First-principles data

Be3In (P-6m2, no. 187); GGA-PBEsol; lowest q = 0 optical phonon frequency ν_opt (minus sign if imaginary) 59.54 cm⁻¹
Ag2CaNI (P4/mmm, no. 123); PET-MAD-S 1.6 (machine-learned potential); lowest q = 0 optical phonon frequency ν_opt (minus sign if imaginary) 67.40 cm⁻¹
HfSnO4 (Cmmm, no. 65), -2.4% [100] uniaxial strain; GGA-PBEsol; lowest q = 0 optical phonon frequency ν_opt (minus sign if imaginary) 103.4 cm⁻¹
L12 Pd3Sn; GGA-PBE; lowest q = 0 optical phonon frequency ν_opt (minus sign if imaginary) 103.8 cm⁻¹
In2AlP2As (P3m1), at 2 GPa; GGA-PBE; lowest q = 0 optical phonon frequency ν_opt (minus sign if imaginary) 48.18 cm⁻¹
SrAl4 (I4/mmm, no. 139), +3% [001] uniaxial strain; PET-MAD-S 1.6 (machine-learned potential); lowest q = 0 optical phonon frequency ν_opt (minus sign if imaginary) 103.0 cm⁻¹
ScAlO3 (R3c, no. 161), biaxially strained by +3% in the (0001) plane; GGA-PBE; lowest q = 0 optical phonon frequency ν_opt (minus sign if imaginary) 210.9 cm⁻¹
Ru2GeSi (P21), -0.75% uniaxial strain along [010]; GGA-PBE; lowest q = 0 optical phonon frequency ν_opt (minus sign if imaginary) 131.6 cm⁻¹
YGaPSb (Pmm2, no. 25); PET-OMAD-S (machine-learned potential); lowest q = 0 optical phonon frequency ν_opt (minus sign if imaginary) 32.10 cm⁻¹
SnO2 (P3221, no. 154); MACE-MPA-0 (machine-learned potential); lowest q = 0 optical phonon frequency ν_opt (minus sign if imaginary) 75.49 cm⁻¹
KScNb2O6 (P4/mmm, no. 123); r²SCAN; lowest q = 0 optical phonon frequency ν_opt (minus sign if imaginary) -161.0 cm⁻¹
Mg2ZnO3 (P-3m1, no. 164), biaxially strained by -2.4% in the (0001) plane; GGA-PBEsol; lowest q = 0 optical phonon frequency ν_opt (minus sign if imaginary) 145.9 cm⁻¹; one-third of the trace of the high-frequency dielectric tensor 3.658; directionally averaged long-wavelength refractive index 1.913; birefringence (n_e − n_o) 0.000